{"compound": "Si(CH3)2(OC(CH3)(CHC(CH3)(O)))* → acac* + Si(CH3)2* on Cu(111)", "system": "acac: acetylacetonate", "method": "r2SCAN+rVV10//rev-vdW-DF2", "remark": "the same calculation in rev-vdW-DF2 missed its lab check; no saddle was found on the path", "energy of the highest point on the proposed path relative to the adsorbed reactant [eV]": 0.71}
{"compound": "Si3H8* dissociation to SiH3SiH2* and SiH3* on the Si-terminated NiSi2(111) surface at a precoverage of 8.7 Cl nm⁻²", "system": "slab cell with a surface area of 1.15 nm²", "method": "RPBE//rev-vdW-DF2", "remark": "the surface itself rearranges; no saddle, and the path may rise further; the reactant is unbound in this method, so this means little; the top lies below the separated reactants or products", "energy of the highest point on the proposed path relative to the adsorbed reactant [eV]": 2.72}
{"compound": "the reaction SiH3Br* → SiH2Br* + H* on Sc/Si-terminated ScSi(010) (axes c < a < b)", "method": "rev-vdW-DF2", "remark": "this method missed its lab check; it probably has a faster way to split; no saddle was found on the path", "energy of the highest point on the proposed path relative to the adsorbed reactant [eV]": 0.00, "Ea,app along the proposed path (gas-phase reactant as reference) [eV]": -1.71}
{"compound": "RhCl3* dissociation to RhCl2* + Cl* on C2H5/Rh(111) with 5.0 C2H5 species/nm²", "system": "slab cell with a surface area of 1.01 nm²", "method": "rev-vdW-DF2", "remark": "this method missed its lab check on clean surfaces' barriers; an adsorbed state may be short-lived; it may split as it lands; no saddle, and the path may rise further", "energy of the highest point on the proposed path relative to the adsorbed reactant [eV]": 0.23}
{"compound": "Cl loss from SiHCl3* to give SiHCl2* and Cl* on the Si-terminated (112) facet of tetragonal-phase MoSi2 already carrying 19.4 Mo adatoms per nm²", "system": "slab cell with a surface area of 1.24 nm²", "method": "r2SCAN+rVV10//rev-vdW-DF2", "remark": "the same calculation in rev-vdW-DF2 missed its lab check on clean surfaces' barriers; an adsorbed state may be short-lived; it may split as it lands; no saddle was found on the path; further bonds break past the saddle", "energy of the highest point on the proposed path relative to the adsorbed reactant [eV]": 0.22}
{"compound": "CoH(PF3)4* dissociation to CoH(PF3)3* and PF3* on the Si-terminated CoSi2(111) surface at a precoverage of 6.1 Co nm⁻²", "system": "slab cell with a surface area of 1.49 nm²", "method": "r2SCAN+rVV10//rev-vdW-DF2", "remark": "the same calculation in rev-vdW-DF2 missed its lab check on clean surfaces' barriers; may include the slab's own magnetism; an adsorbed state may be short-lived; the program warned about an electronic state; no saddle, as the path falls straight to the products; further bonds break past the saddle; the top lies below the separated reactants or products", "energy of the highest point on the proposed path relative to the adsorbed reactant [eV]": -0.10}
{"compound": "surface reaction SiH2F2(a) → SiH2F(a) + F(a) on the Si termination of HfSi(210) (unit cell axes b < c < a)", "method": "rev-vdW-DF2", "remark": "this method missed its lab check; no saddle, as the path falls straight to the products", "energy of the highest point on the proposed path relative to the adsorbed reactant [eV]": 0.23, "Ea,app along the proposed path (gas-phase reactant as reference) [eV]": -1.13}
{"compound": "BH2OC(CH3)(CHC(CH3)(O))* → BHOC(CH3)(CHC(CH3)(O))* + H* on Ir(100)", "method": "rev-vdW-DF2", "remark": "this method missed its lab check; a bond is so stretched that an adsorbate may be little more than its pieces; a lower, chelated state may have been missed; no saddle was found on the path", "energy of the highest point on the proposed path relative to the adsorbed reactant [eV]": 0.00}
{"compound": "the reaction NiCpN* → NiN* + (Cp)* on Al-terminated NiAl(100)", "method": "RPBE//rev-vdW-DF2", "remark": "no saddle, and the path may rise further", "energy of the highest point on the proposed path relative to the adsorbed reactant [eV]": 0.21}
{"compound": "SiHCl2–H bond-breaking step SiH2Cl2* → SiHCl2* + H* on Si-terminated NbSi2(10-12) with 7.8 CH3 nm⁻² preadsorbed", "system": "slab cell with a surface area of 1.53 nm²", "method": "rev-vdW-DF2", "remark": "this method missed its lab check on clean surfaces' barriers; the surface itself rearranges; it may split as it lands; the layer rearranges into a higher form than its reference, and a lower one may exist; may include a further rebuilding of the surface; the barrier may be far too high, as the top wasn't joined to the reactant; no saddle, as the path falls straight to the products", "energy of the highest point on the proposed path relative to the adsorbed reactant [eV]": 0.68}
{"compound": "the reaction Co(tmeda)Cl2* → CoCl2* + tmeda* on Co/Si-terminated CoSi(100) precovered with 5.1 CH3 per nm²", "system": "1.56 nm² cell, tmeda: tetramethylethylenediamine", "method": "optB88-vdW//rev-vdW-DF2", "remark": "the same calculation in rev-vdW-DF2 missed its lab check on clean surfaces' barriers; no saddle was found on the path", "energy of the highest point on the proposed path relative to the adsorbed reactant [eV]": 0.37, "Ea,app along the proposed path (gas-phase reactant as reference) [eV]": -1.80}